First-principles data

- H interstitial in amorphous Sn-Zn-O (Sn:Zn = 1:2): DD-PBE0 (remark: a learned potential made the glass; not checked against measurements) SD over samples of ε(+1/-1) (most stable site for each charge, hydride only at q = -1) 0.09 eV
- H interstitial in amorphous In-W-O (In:W = 5:1): DD-PBE0 (remark: a learned potential made the glass; not checked against measurements; single trapped electrons weren't searched, and may be lower in hybrids) SD over samples of ε(+1/-1) (most stable site for each charge, hydride only at q = -1) 0.09 eV, σ over samples of E(+1/-1), each charge state at its most stable site 0.12 eV
- interstitial H in amorphous In-Ga-Sn-Zn oxide (In:Ga:Sn:Zn = 2:1:1:2): HSE06 (relaxed in HSE06) (remark: a learned potential made the glass; not checked against measurements; the RPA puts such levels lower in energy) SD over samples of ε(+1/-1) (most stable site for each charge, hydride only at q = -1) 0.18 eV